Calculated properties

NH-terminated TiN(111) (a full NH monolayer on the sites of the next N layer), tetrakis(ethylmethylamido)hafnium adsorbed, surface cell area 1.47 nm²
functional: RPBE//r2SCAN+rVV10
remark: not checked against measurements
molecular adsorption energy (negative if bound): 0.82 eV

non-crystalline HfO2 with 6.7 surface OH groups per square nanometer, reaction O-H* + HfCl4 → O-HfCl3* + HCl at a full inhibitor layer of 1,2,4-triazole (bound by triazole + OH* → C2H2N3* + H2O; 4.2 per nm²), less one molecule per cell,, at a gas pressure of 10 Pa, in a 1.19 nm² simulation cell
functional: transition-state theory on HSE06-D3(BJ)//r2SCAN+rVV10
remark: not checked against measurements; an unconfirmed saddle; one patch of a glass that a learned potential made; with estimated vibrations
Arrhenius activation energy of the reaction from the adsorbed state (250 °C): 1.25 eV
log10 of the rate constant of the reaction from the adsorbed state in s⁻¹ (250 °C): 1.1
log10 of the reaction probability per collision (250 °C): -1.9

amorphous SiO2 with 4.1 OH per nm², Mo(CO)6 adsorbed on a full inhibitor layer of octylphosphonic acid (bound by OctPO3H2 + OH* → PC8H18O3* + H2O; 4.1 per nm²), 1.45 nm² cell
functional: transition-state theory on ωB97M-V//r2SCAN+rVV10
remark: not checked against measurements; one patch of a glass that a learned potential made; the slab has a lower form; with estimated vibrations
Arrhenius activation energy of molecular desorption (250 °C): 0.44 eV
log10 of the rate constant of molecular desorption in s⁻¹ (150 °C): 11.1
log10 of the rate constant of molecular desorption in s⁻¹ (250 °C): 12.1
log10 of the rate constant of molecular desorption in s⁻¹ (350 °C): 12.8